Calculated properties

* otherwise clean Si(001)-2×1, with one As atom in the nearest like top site that isn't bonded to the site, reaction Cl* + H* → HCl(g) (recombinative desorption) at neighbouring atoms of two dimers in one row (Si-Cl and Si-H), 2.36 nm² cell: HSE06-D3(BJ)//r²SCAN+rVV10 (remark: r2SCAN+rVV10 missed its lab check on barriers; a lower path may exist; no saddle was found) energy barrier 2.75 eV
* the reaction MoO2(acac)2* + O* → MoO2(acac)* + CH3C(O)2CHC(CH3)O* on Mo(111), acac: acetylacetonate: harmonic transition-state theory on rev-vdW-DF2 (remark: this method missed its lab check on barriers; the saddle is only one stage's, and another may be higher; the barrier may be too low, as DFT didn't follow the whole path; DFT didn't follow the whole path) log10 k_fwd (s⁻¹ per site, unit coverages) at 200 °C -1.3, log10 k_fwd (s⁻¹ per site, unit coverages) at 300 °C 1.1, log10 k_fwd (s⁻¹ per site, unit coverages) at 400 °C 2.8, log10 k_b (s⁻¹ per site, unit coverages) at 300 °C -2.7